First-principles data

amorphous SiO2 with a surface OH density of 4.1 nm⁻², etch step (*O)3SiF + COF2(g) → (*O)2SiF2 + *OCOF (COF2 breaking the Si-O back bond), at the Si that starts bonded to F at 1.58, O at 1.60, O at 1.61 and O at 1.63 Å, whose 1.63 Å bond breaks, 1.45 nm² cell by RPBE//r2SCAN+rVV10 (remark: not checked against measurements; one patch of a glass that a learned potential made; one site of one small amorphous model; the reference surface relaxed to a lower form; the surface is metastable, as it has a lower form) => reactant adsorption energy (negative if bound) 0.20 eV, product energy minus the sum of the isolated reactant energies -1.19 eV
Si0.5Ge0.5(100)-(2×1), with one F on each dimer atom, etch step F2(g) → F (on a further Ge and a further Ge) + F (on its neighbour Si), with the surface's Ge-Ge parted (the first reaction of F2 near the Ge-Si back bond of (*Si)2GeF2; once the site has reacted with 1 F2), at a site where one Ge atom starts bonded to F at 1.72, F at 1.77, Si at 2.39, Si at 2.40 Å, 1.22 nm² cell by rev-vdW-DF2//r2SCAN+rVV10 (remark: not checked against measurements; one random arrangement of the alloy) => adsorption energy before reaction (negative if bound) -0.15 eV, reaction energy with the separated reactants as the zero of energy -5.20 eV